Compound & Symmetry & Case & Functional & Remark & Surface energy γ [J/m^2] \\
\hline
TaCrN & No. 157 & (10$\bar{1}$0) surface plane, 4.4 Å film & r2SCAN & - & 2.29 \\
LiBaBi & P4/nmm & (100) surface, 10.0 Å film & PBEsol & - & 0.64 \\
Ni$_3$InAl$_2$ & No. 123 & (1 0 1) surface plane, 11.1 Å film & r2SCAN & - & 1.90 \\
RbScTe$_2$ & No. 166 & (11$\bar{2}$0) surface plane, 4.3 Å film & PET-OMat-S (machine-learned potential) & - & 0.17 \\
Ti$_3$GaC & No. 127 & (1 0 1) surface plane, 11.8 Å film & MACE-MPA-0 (machine-learned potential) & - & 2.61 \\
CuInO$_3$ & No. 160 & (11$\bar{2}$0) surface plane, 5.1 Å film & HSE06 & doubtful: it includes the strain energy of another functional's geometry & 0.95 \\
IrBiP & No. 14 & (0 0 1) surface plane, 8.8 Å film & vdW-DF3-opt1 & doubtful: it includes the strain energy of another functional's geometry & 1.29 \\
SrYSb & No. 139 & (0 0 1) surface plane, 8.6 Å film & PET-OMAD-S (machine-learned potential) & - & 0.31 \\
Ni$_3$ZnAl$_2$ & No. 123 & (1 1 0) surface plane, 4.1 Å film & HSE06 & doubtful: it includes the strain energy of another functional's geometry & 1.72 \\
CuSn$_2$ & No. 62 & (1 0 0) surface plane, 8.0 Å film & SG4 & doubtful: it includes the strain energy of another functional's geometry & 0.77 \\
CaCuO$_2$ & No. 63 & (0 0 1) surface plane, 5.7 Å film & r2SCAN+D3(BJ)-ATM & doubtful: it includes the strain energy of another functional's geometry & 1.41 \\
Co6BSn2 & Fm-3m & (111) surface, 12.9 Å film & r2SCAN & doubtful & 1.22 \\
YPt$_2$In & No. 11 & (1 0 0) surface plane, 10.5 Å film & PET-MAD-S 1.6 (machine-learned potential) & - & 0.95 \\
MgSc$_3$In & No. 63 & (0 0 1) surface plane, 9.3 Å film & PBEsol & - & 1.23 \\
Pt7Ag2 & P-31m & (0001) surface, 20.7 Å film & SCAN+rVV10 & doubtful: it includes the strain energy of another functional's geometry & 1.70 \\
lanthanum orthovanadate (LaVO$_4$) & No. 88 & (0 0 1) surface plane, 14.8 Å film & LDA & doubtful: it includes the strain energy of another functional's geometry & 0.83 \\